LAK on r2SCAN geometries gives a Ga atom (neighbours O at 1.84, 1.86, 1.91 and 1.94 Å; nearest metal Ga at 2.81 Å; 4.01 Å from the defect) at an O vacancy holding two H (charge +1; as H2; the missing O was bonded to 1 Ga and 2 Zn; nearest metals Ga at 1.8 Å, Zn at 2.6 Å, Zn at 2.8 Å, In at 3.1 Å and Ga at 3.7 Å) in reduced-density amorphous InGaZnO4 (ρ = 4.75 g cm⁻³) (remark: a learned potential made the glass; the structure isn't a minimum in HSE06; this form is never the stable one in HSE06) a net s spin on the atom (in its PAW sphere) of 0.001 electrons, a net p spin on the atom (in its PAW sphere) of -0.001 electrons and a net d spin on the atom (in its PAW sphere) of 0.002 electrons.